Simulation summary

Crystal  Space group  Case  Theory  Remark  Result  expt.
ordered InSe0.75S0.25  P3m1, No. 156  biaxially strained by -2.4% in the (0001) plane  PBE+D3(BJ)  -  volume 27.7 Å³ per atom  -
double perovskite Ba2LiOsO6  -  -  PBE  -  density of states within about 0.2 eV of the Fermi level 0.485 states/eV per atom; spin polarisation near the Fermi level 35.71 %; largest spin moment on one atom 0.339 μB  -
ordered GaAs0.5Sb0.5  Pmc21, No. 26  uniaxial strain ε = -1% along [100]  PBE+D3(BJ)  -  calculated band gap 0.00 eV  unstrained GaAs0.5Sb0.5 (alloy, F-43m): band gap 0.81 eV
HfTiO4  I-4m2  at 15 GPa  PBE+U  -  calculated band gap 2.61 eV  HfTiO4 (orthorhombic, Pbcn): optical gap 3.42 eV (film, annealed, indirect allowed transition, XPS Hf:Ti 0.38:0.62, optical absorption)
AgCuAl  C2/m, No. 12  -  PET-OMAD-S (machine-learned potential)  without LO-TO splitting  top optical phonon 279 cm⁻¹  -
SnWO5  Pm, No. 6  -  PET-OMat-S (machine-learned potential)  -  volume 14.2 Å³ per atom  -
VSnSe4  -  free-standing 2D crystal  WC  doubtful  net moment 0.13 μB per atom  -
thallium chloride (TlCl)  Fm-3m, No. 225  uniaxial strain ε = +1.5% along [001]  GW (G0W0@PBE)  -  calculated band gap 3.98 eV  unstrained TlCl (cubic, Pm-3m): band gap 3.2 eV
PbTiTa2Se8  Cm, No. 8  -  AM05  doubtful: it includes the strain energy of another functional's geometry  energy of formation -0.56 eV per atom  -
Cd4Se3Te  Pmm2  -  r2SCAN  -  volume 30.4 Å³ per atom  -
PtAgCuAl  Pmmm, No. 47  uniaxial strain ε = +2.4% along [001]  PBEsol  -  density of states within about 0.2 eV of the Fermi level 0.372 states/eV per atom  -
L12 ScPd3  -  -  SevenNet-0 (machine-learned potential)  -  bulk modulus 143 GPa  -